r²SCAN+rVV10 run on H-terminated Ge(111), neutral In atom on Ge's site, lateral cell area of 1.25 nm² finished: average In-host bond distance d_avg (surface atomic layer) = 2.61 Å, average bond length between In in the second atomic layer and its host neighbors = 2.59 Å, average In–host bond length for In in the third atomic layer = 2.58 Å, average In bond length to host neighbours, 4th atomic layer = 2.56 Å, mean length of the In atom's bonds to the host (in the eighth atomic layer) = 2.55 Å, mean In–host bond length in the top atomic layer, without that site's H = 2.52 Å